wurtzite AlN (space group P6₃mc), antimony substituting for nitrogen, charge -1, spin 1/2, about Cs symmetry, nucleus: Sb with 4 Al at 2.36 to 2.41 Å, part of the defect, 2.41 Å from the atom with the most spin
functional: HSE06
remark: the isotropic part lacks core polarization
isotropic ¹²¹Sb hyperfine coupling a: -15.0 MHz
axial ¹²¹Sb hyperfine coupling b (A∥ = a + 2b): 0.55 MHz

hydroxylated α-Al2O3(0001), with 15.3 bridging OH per nm², Al atom (bonded to 3 Cl, and to 3 O of the surface) of intact adsorbed Al2Cl6, coverage 0.73 per nm²
functional: HSE06 ΔSCF on r2SCAN+rVV10 geometries
remark: its lab check passed, but had no case like this; partly dissociated, with a bond stretched by over 18%; its calibration, in a metal, may not carry over
core-level Al 2p3/2 binding energy (from the vacuum level of the adsorbate-free surface, calibrated to one measured line): 79.02 eV

conversion of adsorbed CH₃CH₂I to adsorbed CH₂CH₂I plus adsorbed hydrogen on Ir(111) covered beforehand by 1.9 hfac per nm², 1.61 nm² cell, hfac: hexafluoroacetylacetonate
functional: RPBE//rev-vdW-DF2
remark: the reactant is unbound in this method, so this means little
activation barrier from the adsorbed reactant: 0.74 eV

clean TiN(100) surface, C atom (in C3H7O; bonded to 3 H and C; one of 2 alike) of the adsorbed product of the step Ti(OiPr)4 → Ti(OiPr)3* + OiPr*, coverage 0.86 per nm²
functional: r2SCAN on r2SCAN+rVV10 geometries
remark: not fully relaxed in its magnetic state; the product may have lower forms; a charge-transfer final state, so the main line may lie higher
Bader charge of C (with the core hole, counting its charge): -1.15 e
adsorbate's gain of Bader electrons with the core hole (which overstates the charge transfer): 0.80

Nb(110) surface carrying 3.3 adsorbed bromine atoms per nm², with no termination before adsorption, removal of one surface atom as NbBr3(g), 0.92 nm² cell
functional: rev-vdW-DF2//r2SCAN+rVV10
remark: not checked against measurements; an upper bound
removal energy (at the easiest site found, with any ligands taken from the surface): 9.28 eV

diamond (C), substitutional chromium, in its lowest form at each charge
functional: HSE06
change in formation energy at a hydrostatic volume change of -1.5% (charge 0): 437 meV
change in formation energy at a hydrostatic volume change of +1.5% (charge 0): -428 meV
change in formation energy at -2% biaxial strain in the (001) plane in the most favourable orientation (charge 0): 1007 meV
change in formation energy at +2% biaxial strain in the (001) plane in the most favourable orientation (charge 0): -1016 meV
change in formation energy at -1% strain under uniaxial stress along [110] in the most favourable orientation (charge 0): 246 meV
change in formation energy at +1% strain under uniaxial stress along [110] in the most favourable orientation (charge 0): -255 meV

4H-SiC, osmium substituting for silicon, 4H polytype, charge +2, spin 1, on the quasi-cubic site of Si, about C3v symmetry
functional: HSE06
net spin on all the C atoms: 0.45 electrons
net spin on all the Os atoms: 1.20 electrons
net spin on all the Si atoms: 0.35 electrons

β-Si₃N₄(0001) with 6.0 NH₂/nm² and 6.0 NH/nm², band of the N-H stretch of weakly hydrogen-bonded NH2 bonded to Hf and Si (mixed with the antisymmetric N-H stretch of hydrogen-bonded NH2 bonded to Hf and Si; the higher in wavenumber of 2 such; one mode per cell) at the reacting site after the step N-H* + HfI4 → N-HfI3* + HI, 1.5 nm² cell
functional: r2SCAN+rVV10
remark: the product may have lower forms
mean length of the stretching bonds: 1.016 Å
Cartesian force constant between the bond's two atoms (along the bond): 39.7 eV/Å²
share of the named motion in the band: 54 %
hydrogen-bond length from H to N: 2.23 Å

monoclinic ZrO₂, complex of carbon substituting for oxygen and strontium substituting for zirconium, charge +2, at a 3-fold site of O, C1 symmetry, local vibrational mode: the highest of 3
functional: r²SCAN
remark: its lab check passed, but had no case like this; the structure may be metastable in r2SCAN
isotope shift of the harmonic wavenumber (¹³C in place of ¹²C at the defect's C): -31.9 cm-1
isotope shift of the harmonic wavenumber (¹⁸O in place of ¹⁶O at an O 1.30 Å from the defect's C): -18.3 cm-1

bare Mo(110), band of the Co-C stretch of CH bonded to two C and Co (one mode per cell) at the reacting site after the step CoCp(CO)2 → Co(C5H5)(CO)* + CO*, 1.1 nm² cell
functional: GGA-PBEsol
remark: the product may have lower forms
mean length of the stretching bonds: 2.071 Å

surface reaction Ru(acac)2(CO)₂* -> Ru(acac)(CO)₂* + acac* on the (0001) surface of Ru precovered with 5.7 CO per nm², 1.59 nm² cell, acac: acetylacetonate
functional: harmonic transition-state theory on RPBE//rev-vdW-DF2
remark: a lower path may have been missed; DFT didn't follow the whole path; may be too fast, as any rise to the separated fragments isn't counted; the reactant is unbound in this method, so this means little
log10 of the forward rate constant in s⁻¹ (200 °C): 4.4
log10 of the forward rate constant in s⁻¹ (300 °C): 6.1
log10 of the forward rate constant in s⁻¹ (400 °C): 7.2

In-Zn-O in the amorphous phase (In:Zn at. ratio 1:1), O atom (bonded to 3 In and 1 Zn; 2.47 Å from the defect) at an O vacancy (charge +2; the missing O was bonded to 4 In; nearest metals In at 2.3 Å, In at 2.5 Å, In at 2.7 Å, In at 2.8 Å and Zn at 3.1 Å)
functional: LAK on r2SCAN geometries
remark: such values missed their lab check; a learned potential made the glass; includes a lasting rearrangement of the glass
quadrupole coupling C_Q of ¹⁷O: 2.45 MHz

4-atom nickel cluster supported on the bare (10-10) surface of wurtzite ZnO, lowest form found, unreacted with the surface
functional: rev-vdW-DF2
remark: the same calculation in r2SCAN+rVV10 missed its lab check; the program warned about an electronic state; a cluster changed between flat and heaped in this method; the flat form isn't level
binding energy per atom against free atoms (positive if bound): 3.33 eV

Al (space group Fm-3m), iodine at an interstitial site, I takes a site of Al and pushes that atom out, under 1 bar each of HI and H2, if no compound forms
functional: r²SCAN
remark: not checked against measurements; the small cell strains the interstitial, raising its energy
log10 of the solubility in I atoms per host atom (100 °C): -94.0
log10 of the solubility in I atoms per host atom (400 °C): -53.8
log10 of the solubility in I atoms per host atom (800 °C): -35.1

amorphous In-Zn oxide (In:Zn = 1:5), In atom (neighbours O at 2.07, 2.08, 2.13, 2.14 and 2.18 Å; nearest metal Zn at 2.82 Å; 5.03 Å from the defect) at an O vacancy holding one H (charge 0; as H on metal; the missing O was bonded to 2 In and 1 Zn; nearest metals Zn at 2.0 Å, In at 2.1 Å, In at 2.6 Å, Zn at 2.8 Å and Zn at 3.0 Å)
functional: HSE06 on r2SCAN geometries
remark: not checked against measurements; a learned potential made the glass; it may ionize in a larger cell; this method's Ga and In couplings were 30 to 70% too small in two measured radicals; the isotropic part lacks core polarization; this form is never the stable one in HSE06
isotropic ¹¹⁵In hyperfine coupling: 90.0 MHz
principal ¹¹⁵In hyperfine value (smallest in size): 86.0 MHz
principal ¹¹⁵In hyperfine value (middle in size): 87.0 MHz
principal ¹¹⁵In hyperfine value (largest in size): 96.0 MHz

intermediate in the aqueous oxidation of the Si-H bond of Si(SiH3)2(OH)-H (a cluster model of silicon) by H2O2 with NH3, 3 further explicit waters, etchant at 1 mol/L, its parts already together, multistep oxidation; at this point: adduct
functional: ωB97M-V/SMD//B3LYP-D4
Si-H Wiberg bond order (bond to the leaving group): 0.90
intrinsic atomic orbital charge on the central Si: 0.70 e
intrinsic atomic orbital charge on the leaving H: -0.18 e

an O vacancy with added S near the interface of Al2O3 on GaN(0001), 0.8 Å into the amorphous Al2O3 from interface 1, the Ga face, (0001), of GaN against Al2O3
functional: HSE06
remark: one site in one model; shallow levels aren't counted; includes a wider rearrangement of the stack
stable charge with the Fermi level at the VBM of GaN: 2 e
stable charge with the Fermi level at the CBM of GaN: 0.00 e

monoclinic Ga₂O₃, lead substituting for gallium, octahedral Ga site, charge +1, no free-carrier scattering, averaged over directions
functional: PBEsol (partly with r2SCAN force constants) + T-matrix and Boltzmann transport
remark: the same calculation in r2SCAN missed its lab check on dopants that give free carriers; the defect's scattering is probably a little low
threshold defect concentration (lowering the lattice thermal conductivity at 300 K by 10%): 2.6e+19 cm⁻³
threshold defect concentration (lowering the lattice thermal conductivity at 300 K by 50%): 5.5e+20 cm⁻³

Si(001)-2×1 with adsorbed H on all spectator sites, band of the antisymmetric Si-H stretch of SiH3 bonded to Ge (4 modes per cell) at the reacting site after the step Si2H6(g) → SiH3* + SiH3* (at the two atoms of one dimer (bare Ge and bare Ge)), 2.4 nm² cell
functional: GGA-PBEsol
remark: not checked against measurements; the product may have lower forms
infrared intensity (per cell, field normal to the surface): 10 km/mol

Ge(111), with one F on each top Ge atom, etch step H(g) → H (on the site's neighbour Ge), with the surface's Ge-Ge parted (the first reaction of H• near the Ge-Ge back bond of (*Ge)3GeF), 1.25 nm² cell
functional: r2SCAN+rVV10
remark: a state is metallic, and so sensitive to the k-mesh; a structure isn't fully relaxed
zero-point correction to the reaction energy (from the separated reactants to the product): 0.18 eV

ordered Ga₀.₂₅Al₀.₇₅P (space group P-43m), carbon at an interstitial site, an ordered alloy
functional: DD-RSH-CAM
distance from the C atom to its nearest neighbour, P (charge +2): 1.62 Å
distance from the C atom to its nearest neighbour, P (charge +1): 1.65 Å
distance from the C atom to its nearest neighbour, P (charge 0): 1.70 Å
distance from the C atom to its nearest neighbour, P (charge -1): 1.76 Å
distance from the C atom to its nearest neighbour, P (charge -2): 1.84 Å

Al₃Hf (space group I4/mmm), unsupported (001) film with a thickness of 1.11 nm, made, D022 structure, 5 atomic layers, both faces Al-terminated, 300 K, current along [110]
functional: r²SCAN
remark: not checked against measurements
ballistic conductance per width (Fermi level shifted by -0.2 eV): 6.14 G₀/nm
ballistic conductance per width (Fermi level shifted by -0.1 eV): 6.27 G₀/nm
ballistic conductance per width (Fermi level shifted by +0.1 eV): 6.68 G₀/nm
ballistic conductance per width (Fermi level shifted by +0.2 eV): 5.90 G₀/nm

CdTe (space group F-43m), in shear on (001) along [100], other stresses relaxed
functional: r²SCAN
distance between the Cd-Te neighbours that the load stretches most (at 17.5% shear strain): 2.890 Å
distance between the Cd-Te neighbours that the load stretches most (at 21% shear strain): 2.905 Å
distance between the Cd-Te neighbours that the load stretches most (at 24.5% shear strain): 2.920 Å
distance between the Cd-Te neighbours that the load stretches most (at 25.8% shear strain): 2.925 Å
distance between the Cd-Te neighbours that the load stretches most (at 26.5% shear strain): 2.924 Å
distance between the Cd-Te neighbours that the load stretches most (at 26.9% shear strain): 2.924 Å

HfO₂/SiO₂ on a (110)-oriented silicon substrate, O atom (bonded to 2 Si at 1.57 to 1.59 Å with an angle of 161°; 2.3 Å from the defect's centre; 0.2 Å into the amorphous HfO2 from the SiO2/HfO2 interface nearest the channel's lower face) at interstitial H (charge -1; 0.3 Å into the amorphous HfO2 from the SiO2/HfO2 interface nearest the channel's lower face) in a stack
functional: PBEsol ΔSCF on HSE06 geometries
remark: atoms' shifts narrowly missed their lab check; one small model of the interface
core-level O 1s binding-energy shift (relative to the same atom without the defect): -0.81 eV
initial-state part of the O 1s shift (relative to the same atom without the defect): -0.91 eV
final-state (screening) part of the O 1s shift (relative to the same atom without the defect): 0.10 eV